r²SCAN predicts that NbVFe intermetallic (space group Imma) has a site moments (Nb) of 0.11 μB, a site moments (V) of -0.50 μB and a site moments (Fe) of 2.12 μB. r2SCAN shifted to the HSE06 gap predicts that the barium calcium zirconium oxide BaCa<sub>2</sub>Zr<sub>2</sub>O<sub>7</sub> (space group Imm2) has an onset of direct absorption at 1 per μm of 5.11 eV, a calculated onset above band gap of 0.60 eV, an onset of direct absorption at 10 per μm of 5.77 eV, a direct absorption at 589 nm of 0.00 per μm and an efficiency of an ideal solar cell 0.5 μm thick by direct absorption of 0.0 %. r²SCAN predicts that Ni<sub>5</sub>Cu<sub>4</sub> intermetallic (space group I4/mmm) has a colour CIELAB (L*) of 83, a colour CIELAB (a*) of 1, a colour CIELAB (b*) of 4 and a colour CIELAB (C*) of 5. r²SCAN gives Sc<sub>2</sub>FeGa<sub>3</sub> intermetallic (space group P6<sub>3</sub>/mmc) a plasma frequency of 2.00 eV, a rms Fermi velocity of 2.07 ×10⁵ m/s, a resistivity times mean free path of 27.8 ×10⁻¹⁶ Ω m², a lowest plasma frequency of 1.99 eV, a highest plasma frequency of 2.00 eV and a resistivity times mean free path along best axis of 27.3 ×10⁻¹⁶ Ω m². r²SCAN predicts that the hafnium carbide Hf<sub>6</sub>C (space group P-31m) has an energy of formation of -0.28 eV per atom. r2SCAN+rVV10 predicts that La<sub>8</sub>P<sub>3</sub>Se<sub>4</sub>S (space group R-3m) has a width of hyperbolic range of 0.00 eV and a mean interband ε2 from 800 to 2500 nm of 6.8. r²SCAN predicts that BaLa2Ni4Ga2 (space group C2/m) has a mean Bader charge (Ba) of 1.09 e, a mean Bader charge (La) of 1.22 e, a mean Bader charge (Ni) of -0.70 e and a mean Bader charge (Ga) of -0.37 e. r²SCAN predicts that Hf2FeSi (space group Cmcm) (remark: metallic, and in good metals electrons carry most of the heat) has a bulk over shear modulus of 1.92, a longitudinal sound speed of 4.72 km/s, a transverse sound speed of 2.62 km/s, a mean sound speed of 2.92 km/s, a Debye temperature of 341 K and a minimum lattice thermal conductivity of 0.86 W/(m K). r2SCAN+rVV10 gives InTiTe2 (space group P-3m1) a bulk modulus of 40 GPa. r²SCAN gives the strontium calcium silicide SrCaSi<sub>3</sub> (space group Cmcm) a quadrupole coupling size (Ca) of 0.281 MHz and a highest NQR line (Ca) of 0.055 MHz. r²SCAN predicts that WFe<sub>5</sub> intermetallic (space group F-43m) has an absorption of a small sphere in water (400 to 700 nm) of 11 μm²/μm³ and an absorption of a small sphere in water (700 to 1350 nm) of 3.9 μm²/μm³. r²SCAN predicts that Ca<sub>2</sub>Au<sub>4</sub>Al<sub>5</sub> intermetallic (space group Fmmm) has a mean Bader charge (Ca) of 1.43 e, a mean Bader charge (Au) of -2.26 e and a mean Bader charge (Al) of 1.24 e. r2SCAN with spin–orbit coupling gives CrCsFO3 (space group Cc) a r2SCAN gap with the coupling of 3.18 eV. r2SCAN shifted to the HSE06 gap predicts that CuMg2V2O8 (space group P21/c) has a refractive index at long wavelengths of 2.01, an electronic permittivity of 4.02, a refractive index at 589 nm of 2.05, a birefringence at long wavelengths of 0.125, a birefringence at 589 nm of 0.139 and a Abbe number of 29. r²SCAN gives Ca<sub>2</sub>Ni<sub>2</sub>GeSi (space group P4mm) a wavelength (dip in reflectance) of 660 nm and a reflectance (dip in reflectance) of 45 %. r2SCAN+rVV10 predicts that C<sub>6</sub>H<sub>3</sub>O<sub>2</sub>NCl<sub>2</sub> (space group P-1) has a mean Bader charge (C) of 0.09 e, a mean Bader charge (H) of 0.13 e, a mean Bader charge (O) of -0.47 e, a mean Bader charge (N) of 0.38 e and a mean Bader charge (Cl) of -0.19 e. r2SCAN shifted to the HSE06 gap gives the aluminum plutonium oxide Al<sub>4</sub>Pu<sub>4</sub>O<sub>11</sub> (space group Pm) a calculated onset above band gap of 0.05 eV, an onset of direct absorption at 10 per μm of 1.31 eV and an efficiency of an ideal solar cell 0.5 μm thick by direct absorption of 31.4 %. r²SCAN gives the magnesium vanadium oxide Mg<sub>4</sub>V<sub>2</sub>O<sub>9</sub> (space group P-3c1) a bulk modulus of 169 GPa. HSE06 predicts that the barium magnesium bromide Ba<sub>2</sub>MgBr<sub>6</sub> (space group P2<sub>1</sub>/c) has a calculated least direct gap of 5.71 eV, a calculated band gap with spin-orbit coupling of 5.56 eV and a calculated least direct gap with spin-orbit coupling of 5.56 eV. r²SCAN gives the strontium magnesium rhodium germanide Sr<sub>2</sub>MgRh<sub>4</sub>Ge<sub>3</sub> (space group P-4m2) a states at the Fermi level of 0.39 per eV per atom. r²SCAN gives ordered Hf<sub>0.5</sub>Ti<sub>0.5</sub>C (space group P4/mmm) a bulk modulus of 247 GPa. r²SCAN predicts that Ti5Rh6Ga (space group Immm) has a plasma frequency of 3.32 eV, a rms Fermi velocity of 3.08 ×10⁵ m/s, a resistivity times mean free path of 15.8 ×10⁻¹⁶ Ω m², a lowest plasma frequency of 1.74 eV, a highest plasma frequency of 4.84 eV and a resistivity times mean free path along best axis of 8.22 ×10⁻¹⁶ Ω m². r2SCAN+U+rVV10 gives CrF8In2Ti (space group P-1) an electrons per atom (filled shells, In 5s) of 1.7, a band centre from the valence band top (filled shells, In 5s) of -2.14 eV, an electrons per atom (filled shells, In 5p) of 0.6, a band centre from the valence band top (filled shells, In 5p) of -4.47 eV, an electrons per atom (filled shells, Cr 3d) of 3.9 and a band centre from the valence band top (filled shells, Cr 3d) of -4.00 eV. r2SCAN+rVV10 predicts that RaPa2S5 (space group I4/mcm) has an energy of formation of -2.10 eV per atom. r²SCAN gives Sc<sub>4</sub>SiAsTe<sub>2</sub> (space group P2/m) a field gradient Vzz (Si) of -0.29 ×10²¹ V/m², a field gradient's asymmetry (Si) of 0.82, a field gradient Vzz (As) of 0.15 ×10²¹ V/m², a field gradient's asymmetry (As) of 0.58, a quadrupole coupling size (As) of 1.16 MHz and a highest NQR line (As) of 0.610 MHz. r²SCAN predicts that Y8Ag2In (space group C2/m) has a resistivity times mean free path along worst axis of 61.6 ×10⁻¹⁶ Ω m² and a spin polarisation of current of 27 %. r2SCAN+U+rVV10 predicts that the sodium lead manganese chloride NaPbMnCl<sub>6</sub> (space group C2) has a net moment of 0.44 μB per atom. r²SCAN predicts that CuGa (space group C2/m) has a states at the Fermi level per eV per atom of its element (Cu 3d) of 0.063, a states at the Fermi level per eV per atom of its element (Ga 4s) of 0.060 and a states at the Fermi level per eV per atom of its element (Ga 4p) of 0.22. r²SCAN predicts that orthorhombic perovskite NdGaO<sub>3</sub> has a mean Bader charge (Nd) of 2.21 e, a mean Bader charge (Ga) of 1.99 e and a mean Bader charge (O) of -1.40 e. r²SCAN gives NiIn<sub>3</sub>Sn intermetallic (space group C2/m) a field gradient Vzz (Ni) of 0.73 ×10²¹ V/m², a field gradient's asymmetry (Ni) of 0.35, a quadrupole coupling size (Ni) of 2.86 MHz, a highest NQR line (Ni) of 1.46 MHz, a field gradient Vzz (Sn) of 11.7 ×10²¹ V/m² and a field gradient's asymmetry (Sn) of 0.50. Experimentally, KFeHBP2O9 (P-1) has a density of 3.031 g/cm³ (triclinic, single crystal, calculated from X-ray cell). r2SCAN+U gives KFeHBP<sub>2</sub>O<sub>9</sub> (space group P-1) an energy above hull of 0.0 meV/atom and a density of 3.03 g/cm³. r²SCAN gives LaNiZn<sub>2</sub>Ga intermetallic (space group P4/mmm) an interband ε2 (0.5 eV) of 40, an interband ε2 (0.75 eV) of 28, an interband ε2 (1 eV) of 21, an interband ε2 (1.25 eV) of 17, an interband ε2 (1.5 eV) of 22 and an interband ε2 (2 eV) of 22.